When the gas-phase EI fragmentation pathway FeH$_2$(CO)$_2$ + e⁻ → FeH(CO)$_2$ + H⁺ + 2e⁻ is calculated with CCSD(T)//ωB97X-D3(BJ) (remark: not checked against measurements; some of this molecule's thresholds have a large triples correction; a ground state's spin is unsure), the thermochemical threshold energy at 0 K is 16.24 eV.
When the H⁻ + TaHF⁺ ion-pair channel of gas-phase TaH$_2$F under electron impact is calculated with CCSD(T)//ωB97X-D3(BJ) (remark: not checked against measurements), the thermochemical threshold energy at 0 K is 10.14 eV.
We ran r2SCAN-D4//ωB97X-D3(BJ) on the gas-phase dissociative ionization e⁻ + V(O)Me → VO + CH3⁺ + 2 e⁻ (remark: not checked against measurements) and found that its thermochemical threshold energy at 0 K is 12.34 eV.
When the gas-phase dipolar dissociation SnCl$_3$(OCH$_2$CF$_3$) + e⁻ → SnCl$_3$⁻ + OCH$_2$CF$_3$⁺ (rearranged) + e⁻ is calculated with r2SCAN-D4//ωB97X-D3(BJ) (remark: not checked against measurements), the thermochemical threshold energy at 0 K is 6.87 eV.